InMoO₄(010) surface (Cmmm), 13.6 Å thick / HISS / net magnetization 0.17 μB per atom
AuBaS₃Sc (Cmcm) / DFT (PBEsol) / bulk modulus K 63 GPa
NbVO5 (P21/m), (010) surface, 9.2 Å film / HISS / calculated band gap 3.86 eV
anti-CdI2-type Ti2O (P-3m1) / r2SCAN meta-GGA / electronic density of states near the Fermi level (within about 0.4 eV) 0.353 states/eV per atom
Al₅RhY (P4/mmm), neutral aluminum-on-yttrium antisite, 56-atom simulation cell, with respect to the elemental phases / HSE06 hybrid DFT (remark: doubtful: it includes the strain energy of another functional's geometry) / energy of formation 3.50 eV
Ta3W4Mo (P4/mmm) / HSE06 hybrid DFT / electronic density of states near the Fermi level (within about 0.2 eV) 0.436 states/eV per atom
CrRh2 (P-62m), (10-10) surface, 12.2 Å film / r2SCAN meta-GGA (remark: doubtful) / surface energy σ 1.76 J/m^2
CaCs₂F₄ (I4/mmm) / r2SCAN meta-GGA / mean atomic volume 21.4 A^3/atom
Ti2Ag (I4/mmm), (100) surface, 4.4 Å film / HSEsol / electron work function 3.74 eV
Al₃Au₄Ca₂In (P-4m2), neutral indium-on-gold antisite (site 1 of 3), 30-site supercell / DFT (PBEsol) / electronic density of states near the Fermi level (within about 0.4 eV) 0.406 states/eV per atom
Al8AsSb7 (P3m1), P substituting for Sb (site 2 of 7), 1 in 21 / r2SCAN meta-GGA / ΔE_sub -0.67 eV
InGaAl4As6 (Cm) / r2SCAN meta-GGA / reciprocal of the direction-averaged inverse hole effective mass 0.221 mₑ / ΔH_mix relative to InAl₂As₃ (Imm2) and GaAl₂As₃ (Imm2) 3.656 meV/atom
Ca₅Pd₄Rh (P4/mmm) / SevenNet-0 (machine-learned potential) / mean atomic volume 21.7 A^3/atom
RuSc₂Zn₄ (P4/nmm), yttrium on the scandium site (10-fold site), 1-in-8 replacement / r2SCAN+SOC / ΔE_sub 0.83 eV
CaCu2Si (P63/mmc) / r2SCAN meta-GGA / mean atomic volume 17.7 A^3/atom
InO₃Sc (R3), tin on the indium site (site 1 of 2), 1-in-8 replacement / SCAN+rVV10 (remark: doubtful: it includes the strain energy of another functional's geometry) / ΔE_sub 1.61 eV